Simulation summary

Q: What does DFT-r2SCAN give for magnesium technetium oxide (Mg₆TcO₈) (Fm3̄m)?
A: The G is 104 GPa and the modulus of elasticity is 251 GPa.